Task: estimate the scalar-relativistic r2SCAN result for an isolated pair of neutral Ba and Tl atoms (lowest electronic state found, spin-unrestricted).
Answer: net number of unpaired spins (2.8 Å apart) 3

Task: estimate the scalar-relativistic r2SCAN result for an isolated pair of neutral P and Co atoms (lowest electronic state found, spin-unrestricted).
Answer: net number of unpaired spins (1.1 Å apart) 2, net number of unpaired spins (1.2 Å apart) 2, net number of unpaired spins (1.3 Å apart) 0.00, net number of unpaired spins (1.4 Å apart) 0.00, net number of unpaired spins (1.5 Å apart) 0.00 and net number of unpaired spins (1.6 Å apart) 2

Q: What does scalar-relativistic MP2 give for an isolated pair of neutral Co and Zn atoms (lowest electronic state found, spin-unrestricted) (remark: less sure, as one determinant describes the pair poorly; unlike r2SCAN's)?
A: The net number of unpaired spins (1.3 Å apart) is 3.

Task: estimate the scalar-relativistic MP2 result for the lithium–manganese neutral-atom pair in isolation (lowest-energy state found, separate α and β spatial orbitals) (remark: unlike r2SCAN's).
Answer: net number of unpaired spins (1.1 Å apart) 4, net number of unpaired spins (2 Å apart) 6, net number of unpaired spins (2.2 Å apart) 6 and net number of unpaired spins (2.4 Å apart) 6

Q: What does scalar-relativistic Hartree-Fock give for the silicon–krypton neutral-atom pair in isolation (lowest-energy state found, separate α and β spatial orbitals) (remark: unlike r2SCAN's)?
A: The net number of unpaired spins (0.7 Å apart) is 2.

Q: What does scalar-relativistic r2SCAN give for an isolated pair of neutral Co and Se atoms (lowest electronic state found, spin-unrestricted)?
A: The net number of unpaired spins (2 Å apart) is 3.

Q: What does scalar-relativistic LDA give for the aluminum–calcium neutral-atom pair in isolation (lowest-energy state found, separate α and β spatial orbitals) (remark: unlike r2SCAN's)?
A: The net number of unpaired spins (1.1 Å apart) is 1.

Q: What does scalar-relativistic ωB97M-V give for the vanadium–technetium neutral-atom pair in isolation (lowest-energy state found, separate α and β spatial orbitals) (remark: unlike r2SCAN's)?
A: The net number of unpaired spins (0.45 Å apart) is 2 and the net number of unpaired spins (0.5 Å apart) is 2.

Task: estimate the scalar-relativistic r2SCAN result for the strontium–tin neutral-atom pair in isolation (lowest-energy state found, separate α and β spatial orbitals).
Answer: net number of unpaired spins (2.2 Å apart) 2 and net number of unpaired spins (2.4 Å apart) 2

Task: estimate the scalar-relativistic r2SCAN result for the titanium–gallium neutral-atom pair in isolation (lowest-energy state found, separate α and β spatial orbitals).
Answer: net number of unpaired spins (2 Å apart) 5 and net number of unpaired spins (2.2 Å apart) 5

Task: estimate the scalar-relativistic r2SCAN result for an isolated pair of neutral He and Nb atoms (lowest electronic state found, spin-unrestricted).
Answer: net number of unpaired spins (0.07 Å apart) 5, net number of unpaired spins (0.1 Å apart) 5, net number of unpaired spins (0.125 Å apart) 5, net number of unpaired spins (0.15 Å apart) 5, net number of unpaired spins (0.2 Å apart) 5 and net number of unpaired spins (0.25 Å apart) 5

Q: What does scalar-relativistic CCSD(T) give for the silicon–barium neutral-atom pair in isolation (lowest-energy state found, separate α and β spatial orbitals) (remark: unlike r2SCAN's)?
A: The net number of unpaired spins (0.6 Å apart) is 4 and the net number of unpaired spins (2.4 Å apart) is 0.00.

Task: estimate the scalar-relativistic PBE0 result for the cobalt–cadmium neutral-atom pair in isolation (lowest-energy state found, separate α and β spatial orbitals) (remark: unlike r2SCAN's).
Answer: net number of unpaired spins (0.45 Å apart) 1 and net number of unpaired spins (1.6 Å apart) 3

Q: What does scalar-relativistic r2SCAN give for the carbon–niobium neutral-atom pair in isolation (lowest-energy state found, separate α and β spatial orbitals)?
A: The net number of unpaired spins (0.9 Å apart) is 3, the net number of unpaired spins (1.1 Å apart) is 1, the net number of unpaired spins (1.2 Å apart) is 1, the net number of unpaired spins (1.3 Å apart) is 1 and the net number of unpaired spins (1.4 Å apart) is 1.

Q: What does scalar-relativistic LDA give for the niobium–indium neutral-atom pair in isolation (lowest-energy state found, separate α and β spatial orbitals) (remark: unlike r2SCAN's)?
A: The net number of unpaired spins (0.4 Å apart) is 2, the net number of unpaired spins (0.45 Å apart) is 2, the net number of unpaired spins (1.6 Å apart) is 2 and the net number of unpaired spins (2 Å apart) is 2.

Q: What does scalar-relativistic ωB97M-V give for the bromine–lanthanum neutral-atom pair in isolation (lowest-energy state found, separate α and β spatial orbitals) (remark: unlike r2SCAN's)?
A: The net number of unpaired spins (2 Å apart) is 0.00, the net number of unpaired spins (2.2 Å apart) is 0.00 and the net number of unpaired spins (2.4 Å apart) is 0.00.